Crystal & System & Theory & Remark & Result \\
\hline
the gas-phase protolysis Sn(NH2)Cl3 + NH3 → Sn(NH2)2Cl2 + HCl & - & PBE0-D3(BJ)//ωB97X-D3(BJ) & the same calculation in ωB97M-V missed its lab check on activation energies; the saddle lies below the separated products & enthalpic barrier at 298 K from infinitely separated reactants along the singlet reaction path 31.3 kJ mol⁻¹ \\
gas-phase oxidative addition of HBr to CuCl to form CuHBrCl & - & ωB97M-V//ωB97X-D3(BJ) & this method missed its lab check on activation energies & transition-state enthalpy relative to the separated reactants at 298 K for the triplet pathway 238.2 kJ mol⁻¹ \\
gas-phase oxidative addition Rh(C2H4)(acac) + N2H4 → Rh(C2H4)(acac)(NH2)2 & acac: acetylacetonate & PW6B95-D3(BJ)//ωB97X-D3(BJ) & the same calculation in ωB97M-V missed its lab check on activation energies; spin-contaminated & enthalpic barrier at 298 K from infinitely separated reactants along the singlet reaction path 43.5 kJ mol⁻¹ \\
gas-phase silylation Ni(Me-amd)2 + SiH4 → Ni(Me-amd)(SiH3) + HMe-amd & HMe-amd: N,N'-dimethylacetamidine, Me-amd: N,N'-dimethylacetamidinate & PW6B95-D3(BJ)//ωB97X-D3(BJ) & not checked against measurements; the saddle lies below the separated products; part of the path wasn't followed, so the barrier may be higher & enthalpic barrier at 298 K from infinitely separated reactants along the singlet reaction path 70.6 kJ mol⁻¹ \\
the gas-phase protolysis SiH3N(CH3)2 + H2O2 → SiH2(N(CH3)2)(OOH) + H2 & - & PBE0-D3(BJ)//ωB97X-D3(BJ) & the same calculation in ωB97M-V missed its lab check on activation energies & enthalpic barrier at 298 K from infinitely separated reactants along the singlet reaction path 118.4 kJ mol⁻¹ \\
gas-phase ligand exchange Rh(Me-amd)(CO)2 + SiH2Cl2 → RhCl(CO)2 + SiH2ClN(C(CH3)(NCH3))(CH3) & Me-amd: N,N'-dimethylacetamidinate & PBE0-D3(BJ)//ωB97X-D3(BJ) & not checked against measurements; the saddle lies below the separated products; a lower saddle may exist & enthalpic barrier at 298 K from infinitely separated reactants along the singlet reaction path 20.9 kJ mol⁻¹ \\
gas-phase reaction TaHF₄ + H₂ → TaH₂F₃ + HF & - & r2SCAN-D4//ωB97X-D3(BJ) & the same calculation in ωB97M-V missed its lab check on activation energies; the saddle lies below the separated products & enthalpic barrier at 298 K from infinitely separated reactants along the singlet reaction path 153.8 kJ mol⁻¹ \\
gas-phase reaction RhCl₃ + PH₃ → Rh(PH₂)Cl₂ + HCl & - & r2SCAN-D4//ωB97X-D3(BJ) & the same calculation in ωB97M-V missed its lab check on activation energies; the saddle lies below the separated products; a ground state's spin is unsure & enthalpic barrier at 298 K from infinitely separated reactants along the singlet reaction path -98.2 kJ mol⁻¹ \\
gas-phase reaction Rh(CH₃O)F₅ + CH₃OH → Rh(CH₃O)₂F₄ + HF & - & PBE0-D3(BJ)//ωB97X-D3(BJ) & the same calculation in ωB97M-V missed its lab check on activation energies; spin-contaminated; a ground state's spin is unsure & quartet-path enthalpy barrier at 298 K measured from the separated reactants -3.6 kJ mol⁻¹ \\
the gas-phase protolysis Co(CH2CHCH2)(CO)3 + HI → CoI(CO)3 + CH3CHCH2 & - & PW6B95-D3(BJ)//ωB97X-D3(BJ) & the same calculation in ωB97M-V missed its lab check on activation energies & enthalpic barrier at 298 K from infinitely separated reactants along the singlet reaction path 69.0 kJ mol⁻¹ \\
BBr₂CH₃ + Al(CH₃)₃ → BBr(CH₃)₂ + Al(CH₃)₂Br (gas-phase ligand exchange) & - & r2SCAN-D4//ωB97X-D3(BJ) & not checked against measurements & enthalpic barrier at 298 K from infinitely separated reactants along the singlet reaction path -13.3 kJ mol⁻¹ \\
gas-phase allyl/chloride exchange between (C5H5)Ni(C3H5) and SiCl₄, forming (C5H5)NiCl and SiCl₃CH₂CHCH₂ & - & ωB97M-V//ωB97X-D3(BJ) & not checked against measurements & transition-state enthalpy relative to the separated reactants at 298 K for the triplet pathway 112.6 kJ mol⁻¹ \\